DFT results

spinel Ni2GeO4, lead on the germanium site (Pb(Ge)), 1 in 4 by HSE -> energy of substitution 3.49 eV
HfZrNi2Ge4 (space group P4mm), W substituting for Zr, 1 in 4 by r²SCAN+rVV10+SOC -> energy of substitution 2.86 eV
Sr2Ni4Ga3Sn (space group C222), aluminum on the gallium site (Al(Ga)) (4-fold site), 1 in 9 by GGA-PBEsol -> energy of substitution -0.01 eV
PdCu4Sb (space group F-43m), cobalt on the copper site (Co(Cu)), 1 in 16 by r²SCAN -> energy of substitution 0.61 eV
W2Ru3Ir3 (space group Pm), silver on the iridium site (Ag(Ir)) (site 3 of 3), 1 in 12 by r²SCAN -> energy of substitution 2.40 eV
Mg4La2RhAg (space group Amm2), yttrium on the lanthanum site (Y(La)) (13-fold site), 1 in 8 by HSE -> energy of substitution 0.15 eV
La2IrPt3Ga4 (space group C222), indium on the gallium site (In(Ga)) (site 3 of 3), 1 in 12 by rMS-RPBEl (remark: doubtful: it includes the strain energy of another functional's geometry) -> energy of substitution 1.06 eV
Rh3GeBi2 (space group Cm), lead on the bismuth site (Pb(Bi)), 1 in 12 by HSE -> energy of substitution 0.23 eV